DFT results

LDA gives the (0001) surface of AuAg3 (P63/mmc) (9.4 Å film) (remark: doubtful: it includes the strain energy of another functional's geometry) a surface formation energy of 1.12 J/m². PET-OMat-S (machine-learned potential) gives the (11-20) surface plane of ordered CdS<sub>0.5</sub>Se<sub>0.5</sub> (P3m1, no. 156) (slab thickness = 6.4 Å) a surface formation energy of 0.28 J/m². PBEsol predicts that the (11-20) surface plane of GeSnPCl (R3m, no. 160) (slab thickness = 3.9 Å) has a surface formation energy of 0.29 J/m². LDA predicts that the (111) surface plane of In<sub>3</sub>Lu (Pm-3m, no. 221) (slab thickness = 5.2 Å) (remark: doubtful: it includes the strain energy of another functional's geometry) has a surface formation energy of 0.97 J/m².